When SiOBr$_2$ in I$\bar{4}$, tetragonal is calculated with DFT-r2SCAN, the formation energy from the elements is -1.67 eV/atom.

When GdCdAlTiO6 in Pc is calculated with r²SCANh, the formation energy from the elements is -3.07 eV/atom.

We ran DFT-r2SCAN on SrSiOS$_2$ in P2$_1$, monoclinic and found that its formation energy from the elements is -2.14 eV/atom.

We ran DFT-PBE on MgNiSb (magnesium nickel antimonide) in Pnma, orthorhombic and found that its formation energy from the elements is -0.31 eV/atom.

When HgPtF6 in R-3, rhombohedral (ISPIN = 1) is calculated with DFT-r2SCAN, the formation energy from the elements is -1.59 eV/atom.

When RbVO$_3$ (rubidium metavanadate) in P2$_1$/m, monoclinic (non-spin-polarized) is calculated with DFT-r2SCAN, the formation energy from the elements is -2.50 eV/atom.

We ran r²SCAN+rVV10 on Cs$_2$Mn$_4$SnAs$_2$ (cesium manganese tin arsenide) in I4/mmm, tetragonal and found that its formation energy from the elements is -0.42 eV/atom.

In the lab, Rb2O (Fm-3m) shows a formation enthalpy of -339 kJ/mol (298 K). When Rb$_2$O (rubidium oxide) in Fd$\bar{3}$m, cubic is calculated with r²SCAN+rVV10, the formation energy from the elements is -1.04 eV/atom.

Experimentally, Fe3O4 (magnetite, Fd-3m) has a formation enthalpy of -1118 kJ/mol (298 K). When Fe$_3$O$_4$ (iron(II,III) oxide) in Pmma, orthorhombic is calculated with DFT-r2SCAN, the formation energy from the elements is -1.59 eV/atom.

When Eu3(PO4)2 in P-3 is calculated with r²SCAN+rVV10, the formation energy from the elements is -3.00 eV/atom.

When Cs$_2$NaMn$_3$F$_{12}$ (cesium sodium manganese fluoride) in C2/m, monoclinic is calculated with DFT-PBE, the formation energy from the elements is -2.58 eV/atom.

We ran DFT-r2SCAN on KYW2O8 in C2/c and found that its formation energy from the elements is -2.78 eV/atom.

We ran r²SCAN+U on Al$_2$VO$_4$ (aluminum vanadium oxide) in Imma, orthorhombic and found that its formation energy from the elements is -2.99 eV/atom.

When CaMnO$_4$ (calcium manganese oxide) in I4$_1$/a, tetragonal is calculated with DFT-r2SCAN, the formation energy from the elements is -2.13 eV/atom.

We ran r²SCAN+rVV10 on LiNbN$_2$ (lithium niobium nitride) in P2$_1$/m, monoclinic and found that its formation energy from the elements is -1.15 eV/atom.

We ran r²SCAN+rVV10 on Co2(OH)F3 in P-3m1 and found that its formation energy from the elements is -1.86 eV/atom.

We ran r²SCAN+U on LiNiMn$_3$F$_{12}$ (lithium nickel manganese fluoride) in Fdd2, orthorhombic and found that its formation energy from the elements is -2.70 eV/atom.

We ran r²SCAN+U on NeCoF3 in P4/mbm and found that its formation energy from the elements is -1.68 eV/atom.

When Zr2Br5Cl in Amm2 is calculated with r²SCAN+rVV10, the formation energy from the elements is -1.67 eV/atom.

In the lab, CoSe (P63/mmc) shows a formation enthalpy of -14.6 kcal/mol (298 K). We ran DFT-r2SCAN on tetragonal CoSe in P4/nmm and found that its formation energy from the elements is -0.21 eV/atom.

When CaMn$_3$TiO$_8$ (calcium manganese titanium oxide) in Cm, monoclinic is calculated with DFT-r2SCAN, the formation energy from the elements is -2.55 eV/atom.

When Pt$_4$Se$_3$Cl$_2$ in C2/c, monoclinic is calculated with r²SCAN+rVV10, the formation energy from the elements is -0.44 eV/atom.

We ran DFT-r2SCAN on Li3Rh4O8 in R-3m and found that its formation energy from the elements is -1.29 eV/atom.

We ran DFT-r2SCAN on Mg3Ni4O8 in R-3m and found that its formation energy from the elements is -1.87 eV/atom.

When the La-Zn-Al compound La$_2$Zn$_9$Al$_8$ in R$\bar{3}$m, rhombohedral is calculated with DFT-r2SCAN, the formation energy from the elements is -0.22 eV/atom.

When Ag$_3$BiI$_6$ (silver bismuth iodide) in C2, monoclinic is calculated with r²SCAN+rVV10, the formation energy from the elements is -0.35 eV/atom.

When KMg$_2$InS$_4$ (potassium magnesium indium sulfide) in I$\bar{4}$2m, tetragonal is calculated with DFT-r2SCAN, the formation energy from the elements is -1.31 eV/atom.

We ran r²SCAN+rVV10 on AgPbAuO2 in C2/c and found that its formation energy from the elements is -0.62 eV/atom.

When MnBrCl$_2$ in Immm, orthorhombic is calculated with r²SCAN+U, the formation energy from the elements is -1.06 eV/atom.

We ran r²SCAN+U on Fe8Si3O16 in Cm and found that its formation energy from the elements is -2.08 eV/atom.

When the Li-Pt compound Li$_5$Pt$_2$ in R$\bar{3}$m, rhombohedral is calculated with DFT-r2SCAN, the formation energy from the elements is -0.47 eV/atom.

When Cs$_3$RhO$_3$ (cesium rhodium oxide) in P$\bar{1}$, triclinic is calculated with DFT-r2SCAN, the formation energy from the elements is -1.22 eV/atom.